PBEsol+D3+SOC run on SnSiGe2 in Pmm2 finished: calculated gap between filled and empty levels = 0.000 eV
GGA-PBE run on Si5Ge3Sn2 in R3m, As incorporated on the Ge sublattice (AsGe) (next to 1 Si and 3 Sn), x_As = 16.7% finished: calculated gap between filled and empty levels = 0.000 eV
PBE0 run on In2Ga2STe3 in P3m1, Mg substituting for In (next to 1 In and 3 S), 12.5% Mg finished: calculated gap between filled and empty levels = 0.000 eV
DFT-LDA run on Ge3Si in P-6m2, neutral H interstitial (H_i), 32-site supercell finished: calculated gap between filled and empty levels = 0.000 eV
r²SCAN run on Sn2CdMgO6 in R3, N incorporated on the O sublattice (NO) (4-fold site), x_N = 16.7% finished: calculated gap between filled and empty levels = 0.956 eV
r²SCAN run on NbTa2N3 in R32, Hf incorporated on the Ta sublattice (HfTa), 1 out of 8 finished: calculated gap between filled and empty levels = 0.000 eV
GFN1-xTB (tight binding) run on SnSi3Ge4 in P-4m2, neutral Si interstitial, 32-atom cell finished: calculated gap between filled and empty levels = 0.000 eV
GGA-PBEsol run on Ga3InAs2Sb2 in Amm2 finished: calculated gap between filled and empty levels = 0.000 eV
GGA-PBEsol run on Zn3Mg3TeSe5 in P31m, Sb incorporated on the Se sublattice (SbSe) (next to 1 Mg and 3 Zn), x_Sb = 20% finished: calculated gap between filled and empty levels = 0.000 eV
PBE0@PBE run on ice VIII (H2O) in I41/amd, N incorporated on the O sublattice (NO), x_N = 25% finished: calculated gap between filled and empty levels = 4.657 eV, net spin moment of the cell = 1 μB, largest spin moment on one atom = 0.315 μB
GGA-PBEsol run on GaAlIn2As3Sb in Pm, neutral Sb-on-Al antisite defect (SbAl), 32-site supercell finished: calculated gap between filled and empty levels = 0.000 eV
GGA-PBE run on Ge5Si3 in P3m1, Sb incorporated on the Ge sublattice (SbGe) (site 4 of 10), x_Sb = 3.33% finished: calculated gap between filled and empty levels = 0.000 eV
WC run on SnGe3 in P3m1 finished: calculated gap between filled and empty levels = 0.000 eV
GGA-PBEsol run on ReSTe in I-4m2, neutral Te-on-Re antisite, 24-atom cell finished: calculated gap between filled and empty levels = 0.000 eV
r²SCAN run on WNbTe4, Sb incorporated on the Te sublattice (SbTe) (next to 1 Nb and 2 W) in a sheet, in-plane biaxial strain ε = +3%, substitution fraction 1/24 finished: calculated gap between filled and empty levels = 0.000 eV
r²SCAN run on MnO in R-3m, neutral Mn vacancy (VMn), 28-site supercell finished: calculated gap between filled and empty levels = 0.000 eV